corundum (Al2O3), N_{O}–N_{O} center, charge +2, spin 1, about C1 symmetry, nucleus: Al with 5 O at 1.83 to 1.98 Å and 1 N at 2.12 Å, 2.9 Å from the atom with the most spin by DD-PBE0 on HSE06 geometries → e²qQ/h of ²⁷Al 5.19 MHz, integrated spin magnetization in the atom's Voronoi volume 0.033 electrons
wurtzite AlN (P63mc), C on Al's site, charge -2, spin 1/2, about Cs symmetry, nucleus: Al with 4 N at 1.86 to 1.90 Å, 2.95 Å from the atom with the most spin, mean of 2 alike by DD-PBE0 on HSE06 geometries (remark: this charge is never the stable one) → e²qQ/h of ²⁷Al -2.26 MHz, integrated spin magnetization in the atom's Voronoi volume 0.011 electrons